First-principles data

Compound & Space group & Theory & Crystallographic density D$_x$ [g/cc] & E$_{hull}$ (compound itself excluded from the hull) [meV per atom] & Cohesive energy E$_c$ [eV per atom] & Density of states at the Fermi level [per eV per atom] \\
\hline
PtC & P21/m & r2SCAN+rVV10 & 14.17 & 76 & 6.84 & 0.84 \\